Formula & Symmetry & System & Functional & Result \\
\hline
orthorhombic intermetallic Ta₅WMo₆ & Immm, no. 71 & - & GGA-PBEsol & density of states within about 0.4 eV of the Fermi level 0.601 states/eV per atom \\
Hf2WIrO8 & Cmmm & neutral B interstitial, 24-atom cell & HSE & calculated widest gap near the Fermi level 0.326 eV; calculated gap between filled and empty levels 0.000 eV \\